AlAs (F-43m, No. 216), coherent twin boundary on (111), rotation twin, electron density of 2×10²⁰ /cm³ in the conduction band by HSE06 on r2SCAN geometries (remark: not checked against measurements; the cell has little or no gap) -> planar fault energy 14.8 mJ/m²
SiC (F-43m), coherent twin boundary on (111), a rotation twin, with 10×10²⁰ free holes per cm³ by HSE06 on r2SCAN geometries (remark: not checked against measurements; the cell has little or no gap) -> planar fault energy -9.6 mJ/m²
GaP (F-43m), intrinsic stacking fault on (111), under 2% tensile biaxial strain in the plane by HSE06 on r2SCAN geometries (remark: not checked against measurements) -> planar fault energy 53.1 mJ/m²
BN (F-43m, No. 216), coherent twin boundary on (111), rotation twin, hole density of 2×10²⁰ /cm³ in the valence band by LDA on r2SCAN geometries (remark: not checked against measurements) -> planar fault energy 83.1 mJ/m²
InP (F-43m, No. 216), coherent twin boundary on (111), rotation twin, stretched equally by 2% along both in-plane directions by PBEsol on r2SCAN geometries (remark: not checked against measurements) -> planar fault energy 12.8 mJ/m²
GaSb (F-43m, No. 216), intrinsic stacking fault on (111), 2% in-plane biaxial tension (strain) by PBEsol on r2SCAN geometries (remark: not checked against measurements) -> planar fault energy 57.4 mJ/m²
ZrC (Fm-3m, No. 225), coherent twin boundary through the anions on (111) by PBEsol on r2SCAN geometries (remark: not checked against measurements) -> planar fault energy 1966 mJ/m²
AlN (P63mc), inversion domain boundary of the type IDB* on (10-10), under 2% compressive biaxial strain in the plane by HSE06 on r2SCAN geometries (remark: not checked against measurements) -> planar fault energy 307 mJ/m²
ZnO (P6_3mc, No. 186), I1 stacking fault on (0001), 2% in-plane biaxial tension (strain) by PBEsol on r2SCAN geometries (remark: not checked against measurements) -> planar fault energy 41.2 mJ/m²
ZnS (P6_3mc, No. 186), I3 (T2) stacking fault on (0001) by LDA on r2SCAN geometries (remark: not checked against measurements) -> planar fault energy -18.8 mJ/m²